According to HSE06, C on Ga's site with added H near the interface of Al2O3 on GaN(0001) (1.3 Å into the GaN from interface 1, the Ga face, (0001), of GaN against Al2O3) (remark: one site in one model; this method missed its lab check) has an isotropic C-13 hyperfine coupling of the atom with the most spin (charge state -1) of 108.7 MHz.